Calculated properties

KAgO2 (space group Cmcm) was studied in DFT-r2SCAN, where its calculated lowest direct bandgap equals 1.75 eV.
Within DFT-HSE06, TlAsTeO6 (space group P312) is found to have a calculated lowest direct bandgap of 3.47 eV.
BiCdO2Br (space group P21/m) was studied in DFT-HSE06, where its calculated lowest direct bandgap equals 3.88 eV.
Within DFT-HSE06, Ca2TeI2 (space group P-3m1) is found to have a calculated lowest direct bandgap of 4.12 eV.